First-principles data

1. TiAu2Al (space group Fm-3m, no. 225), point defect Pt_Au, 1 in 16: DFT-r2SCAN substitution energy -1.16 eV
2. In3GaAs3Sb (space group Pm, no. 6), point defect Hf_In (next to 2 As and 2 Sb), 1 in 12: DFT (LDA) (remark: doubtful: it includes the strain energy of another functional's geometry) substitution energy 0.52 eV
3. Cd3Tl2Sb3 (space group P-1, no. 2), point defect Se_Sb (next to 3 Cd and 1 Sb), 1 in 12: DFT-HSE06 (remark: doubtful: it includes the strain energy of another functional's geometry) substitution energy -0.25 eV
4. Cd7Se2Te5 (space group R3m, no. 160), point defect Zn_Cd (site 4 of 7), 1 in 21: r2SCAN+rVV10 (remark: doubtful: it includes the strain energy of another functional's geometry) substitution energy 0.18 eV